DFT results

Calculations on perovskite CaSnO3(010) on a tetragonal PbTiO3(100) substrate with r²SCAN+rVV10 yield a work of separation per unit area of 2.83 J m-2, a shortest film–substrate distance of 1.92 Å and an interface dipole of -1.38 eV.
With r²SCAN+rVV10, we obtain for Hf(0001) on a 4H SiC(0001)A substrate, fit 2 a shortest film–substrate distance of 2.02 Å and an interface dipole of -0.658 eV.
With r²SCAN+rVV10, we obtain for Rh(111) on a MoSi2(001) substrate a work of separation per unit area of 5.12 J m-2, a shortest film–substrate distance of 2.27 Å and an interfacial contact potential of 0.636 eV.
With r²SCAN+rVV10 with HSE06 band edges, we obtain for PbBr2(101)/CdTe(110) a valence band offset Ev(PbBr2) − Ev(CdTe) of -2.17 eV and a conduction band offset Ec(PbBr2) − Ec(CdTe) of 0.0499 eV.